Simulation summary

## layered hexagonal ZnO, held flat, with Ge substituted on 2.08% of cation sites and 2.08% of cation sites left vacant for charge compensation, zero stress, one Zn46GeO48 special quasirandom structure (SQS)
r²SCAN+rVV10 results
mean Bader charge of Zn: 1.31 e
mean Bader charge of Ge: 2.45 e
mean Bader charge of O: -1.31 e